Simulation summary

Formula, System, Method, Remark, Result
"(2×2)-O/Ru(0001) (0.25 ML, hcp hollow)", "surface Ru atom (bonded to 9 Ru, and to O of the adsorbate; 1.2 Å below the adsorbate-free surface's top heavy atom) beside intact adsorbed EtOH, adsorbed at an areal density of 0.99/nm²", r2SCAN ΔSCF on r2SCAN+rVV10 geometries, -, "Ru 3d5/2 BE (vs. EF, one-point calibration to experiment) 279.71 eV; ΔEB(Ru 3d5/2) relative to the substrate line -0.29 eV; initial-state contribution to the Ru 3d5/2 core-level shift relative to the substrate peak -0.25 eV; Ru 3d5/2 XPS shift due to final-state effects, measured from the substrate's own peak -0.04 eV"
clean RuAl(110) surface, "surface Ru atom (bonded to H, 6 Al and 4 Ru, and to C and Pt of the adsorbate; 0.2 Å above the adsorbate-free surface's top heavy atom) beside reacted Pt(MeCp)Me3 (split into C8H12Pt (on Al and Ru), CH3 (on Al and Ru) and H (on Ru)), adsorbed at an areal density of 1.00/nm²", RPBE ΔSCF on r2SCAN+rVV10 geometries, "its lab check passed, but had no case like this; its calibration, in a metal, may not carry over; other products may be lower", "Ru 3d5/2 BE (vs. EF, one-point calibration to experiment) 279.28 eV"